DFT results

With r2SCAN+rVV10, we obtain for Mo6Cs2Te3Se3 (space group P-6) a magnetic moment of 0.00 μB per atom.

Calculations on the (103) facet of MnCe2N3 (space group Immm) with r2SCAN+rVV10 yield a γ_surf of 1.70 J/m².